At the GGA-PBEsol level, SrBa2Br5Cl in Cm shows a static dielectric constant of 8.3.
At the r²SCAN level, Lu2O3 in Pnma shows a static dielectric constant of 24.6. Experimentally, Lu2O3 (Ia-3) has a static permittivity of 12.5 (polycrystal, 298 K).
At the GGA-PBEsol level, Ca2SnO4 in Pbam (pressure: 3 GPa) shows a static dielectric constant of 11.9.
According to GGA-PBEsol, TaPtTl in F-43m (remark: doubtful) has a static dielectric constant of 28.5.
At the GGA-PBEsol level, MgZnGeSe4 in I-4 shows a static dielectric constant of 10.5.
According to GGA-PBEsol, ordered Zr0.5Ti0.5PtSi in P-4m2 (biaxial ε∥ = -1.6%, (100) plane) (remark: doubtful) has a static dielectric constant of 21.6.
At the GGA-PBEsol level, RbHg2InSe4 in I222 (on the lattice of CsHg2InSe4) shows a static dielectric constant of 9.6.
According to r²SCAN, Sc2S3 in R-3 has a static dielectric constant of 18.8.